Calculated properties

gallium zinc oxide (amorphous, 1 Ga per 5 Zn), Zn atom (with a share of the trapped electrons; neighbours O at 2.01 and 2.04 Å; H at 1.77 Å; nearest metal Ga at 2.41 Å; 1.25 Å from the defect) at an O vacancy with one H 2.3 Å away (charge -1; as H on metal; the missing O was bonded to 1 Ga and 3 Zn; the metals nearest to the vacant site are Zn at 1.3 Å, Ga at 1.5 Å, Zn at 2.0 Å, Zn at 2.4 Å and Zn at 3.5 Å)
functional: r²SCAN
remark: such values missed their lab check; a learned potential made the glass; metals trap two of the electrons, and in HSE06 such forms are almost never as stable as charge +1
⁶⁷Zn quadrupole coupling constant (C_Q): -14.7 MHz
EFG tensor asymmetry: 0.41

gallium zinc oxide (amorphous, 1 Ga per 1 Zn), Zn atom (bonded to 4 O at 1.88 to 2.28 Å), defect-free, quenched sample 4
functional: HSE06 on r2SCAN geometries
remark: such values missed their lab check; a learned potential made the glass
⁶⁷Zn quadrupole coupling constant (C_Q): 36.0 MHz

amorphous Ga-Zn oxide (Ga:Zn = 1:2), Zn atom (bonded to 4 O; 2.59 Å from the defect) at interstitial H (charge +1; as a hydroxyl; nearest metals Ga at 2.5 Å, Zn at 2.6 Å, Zn at 2.7 Å, Ga at 2.8 Å and Zn at 3.0 Å)
functional: HSE06 on r2SCAN geometries
remark: such values missed their lab check; a learned potential made the glass; includes a lasting rearrangement of the glass
⁶⁷Zn quadrupole coupling constant (C_Q): 33.1 MHz

indium zinc oxide (amorphous, 1 In per 5 Zn), Zn atom (bonded to 4 O; 3.86 Å from the defect) at interstitial H (charge -1; as a hydroxyl; nearest metals Zn at 2.5 Å, Zn at 2.6 Å, Zn at 2.6 Å, Zn at 2.7 Å and In at 2.7 Å)
functional: r²SCAN
remark: such values missed their lab check; a learned potential made the glass; it may ionize in a larger cell; metals trap two of the electrons, and in HSE06 such forms are almost never as stable as charge +1; includes a lasting rearrangement of the glass
⁶⁷Zn quadrupole coupling constant (C_Q): -8.1 MHz
EFG tensor asymmetry: 0.22

indium zinc oxide (amorphous, 2 In per 1 Zn), Zn atom (bonded to 3 O; to 4 O without the defect; 2.74 Å from the defect) at interstitial H (charge -1; as a hydroxyl; nearest metals Zn at 2.4 Å, Zn at 2.7 Å, Zn at 2.7 Å, In at 2.8 Å and In at 2.9 Å)
functional: LAK on r2SCAN geometries
remark: such values missed their lab check; a learned potential made the glass; it may ionize in a larger cell; metals trap two of the electrons, and in HSE06 such forms are almost never as stable as charge +1; includes a lasting rearrangement of the glass
⁶⁷Zn quadrupole coupling constant (C_Q): 12.5 MHz

non-crystalline In–Ga–Zn oxide with [In]:[Ga]:[Zn] = 2:1:3, Zn atom (bonded to 4 O at 1.88 to 2.03 Å), defect-free, quenched sample 4
functional: HSE06 on r2SCAN geometries
remark: such values missed their lab check; a learned potential made the glass
⁶⁷Zn quadrupole coupling constant (C_Q): -24.3 MHz

amorphous In-Zn oxide (In:Zn = 1:2), Zn atom (bonded to 4 O at 1.90 to 2.06 Å), defect-free, quenched sample 4
functional: HSE06 on r2SCAN geometries
remark: such values missed their lab check; a learned potential made the glass
⁶⁷Zn quadrupole coupling constant (C_Q): -19.1 MHz

non-crystalline In–Ga–Zn oxide with [In]:[Ga]:[Zn] = 1:2:1, Zn atom (bonded to 4 O at 1.91 to 2.18 Å), defect-free, quenched sample 8
functional: HSE06 on r2SCAN geometries
remark: such values missed their lab check; a learned potential made the glass
⁶⁷Zn quadrupole coupling constant (C_Q): 32.5 MHz